r2SCAN+rVV10 run on OH-terminated amorphous SiO₂ (4.1 OH nm⁻²), reaction O-H* + Ru(acac)3 → O-Ru(acac)2* + Hacac (Ru(acac)3 = tris(acetylacetonato)ruthenium) at a full inhibitor layer of (dimethylamino)trimethylsilane (bound by SiMe3(NMe2) + H* → SiC3H9* + C2H7N; 2.8 per nm²), less one molecule per cell,, 1.45 nm² cell (remark: one patch of a glass that a learned potential made; the slab has a lower form) finished: shorter reacting H–O bond distance at the saddle point = 1.21 Å, d_long(H-O) of the reacting pairs at the TS = 1.22 Å, shortest of the 3 reacting Ru–O distances at the transition state = 2.05 Å, longest of 3 reacting Ru–O distances in the TS geometry = 3.37 Å
r2SCAN+rVV10 run on HCl adsorbed on OH-terminated amorphous Ta₂O₅ (4.7 OH nm⁻²), coverage 0.79 per nm², reacted: split into Cl (on Ta) and H (on O), 1 Cl-H bond opened (remark: not checked against measurements; one small patch, and a learned potential made the glass; the surface is metastable, as it has a lower form; other products may be lower) finished: reactive adsorption energy E_ads vs. gas-phase adsorbate (more negative = stronger binding) = -1.37 eV
rev-vdW-DF2//r2SCAN+rVV10 run on atomic O adsorbed on a free monolayer of WS2, coverage 0.72 per nm² (remark: not checked against measurements) finished: adsorption energy, defined as E(adsorbate/surface) − E(surface) − E(free adsorbate) = -3.49 eV, energy of adsorption from half an isolated O₂ molecule = -0.41 eV
rev-vdW-DF2 run on CF₃C(O)₂CHC(O)O* on Cu(111) finished: d_min(O–Cu), adsorbate O to surface Cu = 1.96 Å, d_min(C–Cu), adsorbate C to surface Cu = 2.20 Å, longest O–C bond in the adsorbed species = 1.42 Å, longest intra-adsorbate C-C bond length = 1.56 Å, intramolecular C–F bond length of the adsorbed species = 1.35 Å